We ran GGA-PBEsol on Sn2MnReO6 (Fm-3m) (on the lattice of Pb2MnReO6) (remark: doubtful) and found that its avg. NN distance r_NN is 2.122 Å and its mean Sn-site bond distance (CN = 12) is 2.783 Å.
We ran r²SCAN on Au6Ni2Ta (C2/m, No. 12) (on the lattice of TaPt6Ni2) and found that its avg. NN distance r_NN is 2.668 Å and its mean Au-site bond distance (CN = 12) is 2.746 Å.
When zircon-type O4ScV (I41/amd, No. 141) (+3% biaxial strain in the (001) plane, other dimensions held) is calculated with HSE, the avg. NN distance r_NN is 1.793 Å, the d_min(V–first shell) is 1.706 Å and the maximum first-shell bond length around vanadium is 1.706 Å.
We ran r²SCAN on LiO3 (Imm2, No. 44) (+2.4% shear strain between [010] and [100]) and found that its avg. NN distance r_NN is 1.532 Å, its d_min(Li–first shell) is 2.074 Å and its maximum first-shell bond length around lithium is 2.223 Å.